DFT results

Calculations on an O atom (bonded to 4 Ga at 1.95 to 2.22 Å) in amorphous Ga2O3 (defect-free, quenched sample 3) with LAK on r²SCAN geometries (remark: such values missed their lab check; a learned potential made the glass) yield a ¹⁷O quadrupolar coupling constant C_Q of 4.39 MHz.

Calculations on the gas-phase ion-pair formation e⁻ + Si(SiMe3)F3 → SiF3⁻ + SiMe3⁺ + e⁻ with ωB97M-V//ωB97X-D3(BJ) (remark: not checked against measurements) yield a thermodynamic energy threshold E_thr at 0 K of 7.34 eV.

With r²SCAN+rVV10, we obtain for a short-circuited Pt(111)/Hf0.5Zr0.5O2(111)/Pt(111) capacitor with the film in the ferroelectric Pca2_1 phase (6 cation planes thick, ordered alloy, fcc Pt strained to fit the film, abrupt single-domain model, polarization counted from cubic fluorite, at the interface that the polarization points toward) (remark: not checked against measurements; an electrode reconstructed) a density of atomic contacts across the interface between film-side O and electrode-side Pt of 4.4 per nm², a minimum distance between O in the film and Pt in the electrode of 2.06 angstrom, an interatomic distance averaged over O(film)···Pt(electrode) contacts of 2.07 angstrom, a density of atomic contacts across the interface between film-side Hf and electrode-side Pt of 15.5 per nm², a minimum distance between Hf in the film and Pt in the electrode of 2.87 angstrom and an interatomic distance averaged over Hf(film)···Pt(electrode) contacts of 3.35 angstrom.

With RPBE on rescaled r²SCAN geometries, we obtain for an O_i center in NiAl [#221] (another low site, O next to 3 Al and 2 Ni, 1.47 Å from the nearest ideal Ni site) (remark: not checked against measurements) an E − E_ref (no ZPE, ref. = most stable site in r2SCAN, with O adjacent to 2 Al + 2 Ni) of 0.12 eV.

With PBEsol (partly with r²SCAN force constants) + T-matrix and Boltzmann transport, we obtain for a S_O center in ZnO (neutral, averaged over directions) (remark: the same calculation in r2SCAN missed its lab check) a defect concentration for a 10% reduction in lattice thermal conductivity at 300 K of 4.2e+19 per cm³ and a defect concentration for a 50% reduction in lattice thermal conductivity at 300 K of 8.4e+20 per cm³.

With HSE06 ΔSCF, we obtain for a Si atom (bonded to 1 H at 1.47 Å, 1 O at 1.65 Å and 2 Si at 2.33 to 2.36 Å; 0.5 Å into the Si from the Si/SiO2 interface at the channel's lower face) in a stack of Al2O3/SiO2/(001) Si heterostructure (remark: atoms' shifts narrowly missed their lab check; one small model of the interface; the frozen core made Si's shifts 12% too large in test molecules) a ΔBE(Si 2p) vs. the mean in the Si interior of 0.93 eV.

With optB88-vdW//rev-vdW-DF2, we obtain for cyclo[CH2CH2CH2CH2CH2] adsorbed on Ir(211) (remark: the same calculation in rev-vdW-DF2 missed its lab check) an energy of adsorption (negative = exothermic) of -0.81 eV and a formation energy relative to CH4(g) and H2(g) of 2.67 eV.

With r²SCAN-D4//ωB97X-D3(BJ), we obtain for the gas-phase dissociative ionization e⁻ + Ru(EtCp)Et(CO) → RuEt(CO)⁺ (rearranged) + EtCp + 2 e⁻ (remark: not checked against measurements; a ground state's spin is unsure) a thermodynamic energy threshold E_thr at 0 K of 10.90 eV.

With detailed balance with unit sticking on optB88-vdW//rev-vdW-DF2, we obtain for adsorbed SiI2 on the Si termination of C49-TiSi2(021) (indexed with a < c < b) (remark: the same calculation in rev-vdW-DF2 missed its lab check on binding energies; an adsorbate has partly split; some starts fell apart, so it may be short-lived) a log10 k_des (s⁻¹) at 200 °C of -6.1, a log10 k_des (s⁻¹) at 300 °C of -2.1 and a log10 k_des (s⁻¹) at 400 °C of 0.7.

Calculations on the polar dissociation of an isolated MoH2F3 molecule by electron impact to isomerized MoH2F2⁺ and F⁻ with r²SCAN-D4//ωB97X-D3(BJ) (remark: not checked against measurements) yield a thermodynamic energy threshold E_thr at 0 K of 10.28 eV.

With scalar-relativistic ωB97M-V, we obtain for a single gas-phase pair of neutral Tc and Sb atoms (lowest electronic state found, relative to the separate atoms) (remark: not checked against measurements) an interatomic potential energy U(r) at r = 0.35 Å of 8531.5 eV, an interatomic potential energy U(r) at r = 0.4 Å of 5862.0 eV, an interatomic potential energy U(r) at r = 0.45 Å of 4214.7 eV, an interatomic potential energy U(r) at r = 0.5 Å of 3132.2 eV, an interatomic potential energy U(r) at r = 0.6 Å of 1797.8 eV and an interatomic potential energy U(r) at r = 0.7 Å of 1034.0 eV.

With ωB97M-V without VV10//ωB97X-D3(BJ), we obtain for gaseous InMe2(iPr) (name: isopropyldimethylindium) a molecular dipole moment of 0.22 D.

Calculations on SrTiO3 in its perovskite form ((110) film at +1% biaxial strain, space group Cc, pseudocubic axes a ≤ b, single domain at 0 K and fixed strain) with DFT (PBEsol) (remark: the same calculation in r2SCAN+rVV10 missed its lab check; seems to include a switch that may be irreversible; the cell is polar, so this may be a frozen ferroelectric's response; r2SCAN+rVV10 missed a lab check of how strain shifts anatase's soft mode; omits the quantum motion that keeps real SrTiO3 non-polar) yield an induced out-of-plane polarisation at a field of 1 MV/cm, in the softer sense of 39.94 μC/cm² and an energy-storage density W at 1 MV/cm normal to the film in the softer sense of 5.21 J/cm³.

Calculations on wurtzite Al0.67Sc0.33N alloyed with Lu at 8.33% of the cation sites (stress-free, one quasi-random Al28Sc16Lu4N48 cell, uniform polarization reversal through the layered hexagonal structure) with DFT (PBEsol) (remark: the same calculation in r2SCAN+rVV10 missed its lab check; real films switch at far lower fields) yield an intrinsic coercive field from the maximum slope of the switching path, forward of 7.7 MV/cm and an intrinsic Ec from the steepest slope of the path (backward) of 7.4 MV/cm.

With harmonic transition-state theory on r²SCAN+rVV10//rev-vdW-DF2, we obtain for CH2CH(ads) → C2H2(ads) + H(ads) on Al3Sc(111) with mixed Al/Sc termination (remark: the same calculation in rev-vdW-DF2 missed its lab check on barriers) a log10(kf/s⁻¹) at 200 °C of 8.9, a log10(kf/s⁻¹) at 300 °C of 9.6, a log10(kf/s⁻¹) at 400 °C of 10.1 and a log10 of the backward rate constant in site⁻¹ s⁻¹ at 300 °C and unit coverages of 6.2.

Calculations on a surface Ta atom (bonded to 5 N, and to C of the adsorbate; 0.5 Å below the adsorbate-free surface's top heavy atom; one of 2 alike) beside reacted InMe3 (split into CH3In (on Ta) and 2 × CH3 (on Ta)) on bare cubic TaN(100), distorted (coverage 0.65 per nm²) with r²SCAN on r²SCAN+rVV10 geometries (remark: the thin slab distorts; the surface is metastable, as it has a lower form; other products may be lower) yield a ground-state Bader charge of Ta of 2.03 e and a Ta Bader charge (core-hole state, incl. hole charge) of 1.50 e.